rhombohedral aluminium trifluoride, argon interstitial (Ar_i), at the chemical-potential limit giving the lowest formation energy, Δμ(Ar) = 0 eV (elemental reference) | r2SCAN with HSE06 band edges (remark: a lower state may be missing; not checked against measurements) | formation energy at the VBM for charge state +1: 2.17 eV | formation energy at the VBM for charge state 0: 3.62 eV | E_form (EF at midgap): 3.62 eV
InAl3As4 [P-43m], Fe on In's site, an ordered alloy, in the growth that favours it most, with chemical potentials relative to the elements of 0 eV for Fe and -0.56 eV for In | r2SCAN with HSE06 band edges (remark: not converged with the cell's size; not checked against measurements) | formation energy at the VBM for charge state +1: 1.11 eV
rhombohedral barium metatitanate, arsenic-on-oxygen substitution (As_O), best-case growth conditions for incorporation, μ_As = -0.18 eV and μ_O = -4.18 eV with the elemental standard states as zero | r2SCAN with HSE06 band edges (remark: an unsure finite-size correction; not checked against measurements) | formation energy at the VBM for charge state +7: -8.34 eV | formation energy at the VBM for charge state +6: -7.11 eV
Al7 B1 N8 [Cm, No. 8], cerium-on-boron substitution (Ce_B), atomically ordered alloy, growth limit most favourable to defect formation, cerium and boron chemical potentials of -1.63 and -0.94 eV, respectively, measured from the elements | r2SCAN with HSE06 band edges (remark: the host itself is unstable; the chemical potentials are unsure; not converged with the cell's size; not checked against measurements) | formation energy at the VBM for charge state +1: -2.62 eV | formation energy at the VBM for charge state 0: -0.03 eV | formation energy at the VBM for charge state -1: 4.97 eV | formation energy at the VBM for charge state -3: 15.49 eV | E_form (EF at midgap): -0.07 eV